formula, system, functional, remark, log10 of the uptake rate on W(110) over that on Si3N4 (250 °C)
bare W(110) against amorphous Si3N4 having 4.3 NH2 and 4.3 NH sites per nm², "initial uptake of MoCl5 after the inhibitor methanesulfonic acid (100 Pa; a full layer wherever it stays), precursor at 10 Pa", transition-state theory on r2SCAN+rVV10 (no better than guessing on published processes), "this method missed its lab check on sticking probabilities; first steps on ideal surfaces, not a film's selectivity; one patch of a glass that a learned potential made; the slab has a lower form; this approach missed its lab check on selectivity; uptake on Si3N4 is rough", 18.9